DFT results

* the reaction CH3C(O)CHCHCHCH* + O* → CH3C(O)CHCCHCH* + OH* on Ir(111): harmonic transition-state theory on optB88-vdW//rev-vdW-DF2 (remark: the same calculation in rev-vdW-DF2 missed its lab check on barriers) 200 °C forward rate constant per site at unit coverages, log10(k/s⁻¹) -0.2, 300 °C forward rate constant per site at unit coverages, log10(k/s⁻¹) 2.2, 400 °C forward rate constant per site at unit coverages, log10(k/s⁻¹) 3.9, log₁₀(k_−1/s⁻¹), reverse step, per site with θ = 1 for each reacting adsorbate, T = 300 °C 1.9
* surface reaction CHC(O)CF(O)O_ads → CHC(O)CFO_ads + O_ads on single-crystal Cu(111): harmonic transition-state theory on rev-vdW-DF2 (remark: this method missed its lab check on barriers) log10(k1/s⁻¹), forward step, T = 200 °C 10.0, log10(k1/s⁻¹), forward step, T = 300 °C 10.6, log10(k1/s⁻¹), forward step, T = 400 °C 10.9, log₁₀(k_−1/s⁻¹), reverse step, per site with θ = 1 for each reacting adsorbate, T = 300 °C 5.2
* SiF3I* decomposition to SiF3* + I* on the Si termination of C49-TiSi2(021) in the a < c < b cell setting: harmonic transition-state theory on RPBE//rev-vdW-DF2 (remark: the reactant is unbound in this method, so this means little) log10(k1/s⁻¹), forward step, T = 200 °C 5.9, log10(k1/s⁻¹), forward step, T = 300 °C 7.0, log10(k1/s⁻¹), forward step, T = 400 °C 7.8
* the reaction CH* → C* + H* on Co/Si-terminated CoSi(100): harmonic transition-state theory on r2SCAN+rVV10//rev-vdW-DF2 (remark: the same calculation in rev-vdW-DF2 missed its lab check on barriers; the slab's lower magnetic state isn't used) log10(k1/s⁻¹), forward step, T = 200 °C -6.4, log10(k1/s⁻¹), forward step, T = 300 °C -3.0, log10(k1/s⁻¹), forward step, T = 400 °C -0.5